When In2NSb in P-4m2 is calculated with DFT-LDA, the density of states within about 0.2 eV of the Fermi energy is 0.422 states/eV per atom, the ⟨v_F⟩ is 4.563 10⁵ m/s, the single-crystal elastic constant C11 is 50.23 GPa, the single-crystal elastic constant C12 is 102.5 GPa, the single-crystal elastic constant C13 is 69.24 GPa and the single-crystal elastic constant C33 is 84.86 GPa.
We ran RPBE+D3 on InAuSb2 in R3m (on the lattice of InGaSb2) and found that its density of states within about 0.2 eV of the Fermi energy is 0.658 states/eV per atom and its ⟨v_F⟩ is 5.725 10⁵ m/s.
We ran DFT (PBEsol) on delta′-LiAl3 in Pm-3m ([111] axis strained uniaxially by -0.75%) and found that its density of states within about 0.2 eV of the Fermi energy is 0.316 states/eV per atom, its ⟨v_F⟩ is 11.91 10⁵ m/s, its strain energy is 0.267 meV atom⁻¹ and its stress along the uniaxial loading direction (positive for tension) is -0.803 GPa.
We ran DFT (PBEsol) on NbC in Fm-3m (in the unit cell of VC) and found that its density of states within about 0.2 eV of the Fermi energy is 0.284 states/eV per atom, its ⟨v_F⟩ is 9.598 10⁵ m/s, its G_H is 352.9 GPa, its modulus of elasticity (Hill average) is 916.3 GPa, its single-crystal elastic constant C11 is 1682 GPa and its single-crystal elastic constant C12 is 295.5 GPa. As measured, unstrained NbC (cubic, Fm-3m) has a shear modulus of 200 GPa (293 K) and a Young's modulus of 500 GPa (300 to 700 K).
We ran DFT (PBEsol) on ZrTiVN in P-6m2 (-2% biaxial strain in the (0001) plane) and found that its density of states within about 0.2 eV of the Fermi energy is 1.086 states/eV per atom, its strain energy is 12.85 meV atom⁻¹ and its average of the two in-plane principal stresses (tension taken as positive) is -7.566 GPa.
When TiS in P63/mmc ([11-20] axis strained uniaxially by +3%) is calculated with LAK (remark: doubtful: the average over energy may be far from the value at the Fermi level itself, and can even change the other way), the density of states within about 0.2 eV of the Fermi energy is 0.630 states/eV per atom.
We ran GFN1-xTB (tight binding) on ordered Si0.5Ge0.5 in P63/mmc and found that its density of states within about 0.2 eV of the Fermi energy is 0.496 states/eV per atom, its ⟨v_F⟩ is 6.301 10⁵ m/s and its energy difference ΔE with respect to the Cm phase is 378.7 meV atom⁻¹.
We ran PBE+SOC on ZrMoN2 in P-3m1 ([1-100] axis strained uniaxially by -1%) and found that its density of states within about 0.2 eV of the Fermi energy is 0.323 states/eV per atom and its ⟨v_F⟩ is 3.419 10⁵ m/s.
When PdCoOS in R3m ([0001] axis strained uniaxially by -2.4%) is calculated with AM05 (remark: doubtful), the density of states within about 0.2 eV of the Fermi energy is 0.363 states/eV per atom.
When ZrTiCrN3 in P3m1 (on the lattice of ZrTiMoN3) is calculated with DFT (PBE), the density of states within about 0.2 eV of the Fermi energy is 0.379 states/eV per atom, the spin polarisation near the Fermi level is -2.64 % and the largest single-site spin moment (m_max) is 2.583 μB.
When HfVB2 in Pmn21 is calculated with DFT (PBEsol), the density of states within about 0.2 eV of the Fermi energy is 0.414 states/eV per atom.
When Co2PdPtNi2 in P3m1 ([0001] axis strained uniaxially by +1.6%) is calculated with PBE+rVV10L, the density of states within about 0.2 eV of the Fermi energy is 1.184 states/eV per atom, the spin polarisation near the Fermi level is -71.21 % and the largest single-site spin moment (m_max) is 1.835 μB.